At the PBEsol level, calcium at the silicon position in beta-Si3N4 in #176 (defect charge of -2) (remark: its small supercell probably lowers the symmetry) shows a calcium–nitrogen distance for the 2 closest nitrogen neighbors of 2.11 Å, a k_stretch(Ca–N) for the 2 nearest N atoms of 11.6 eV/Å², a d(Ca–N) for the 3rd–4th nearest N atoms of 2.13 Å and a Ca–N stretching force constant for the 3rd to 4th nearest N atoms of 10.4 eV/Å².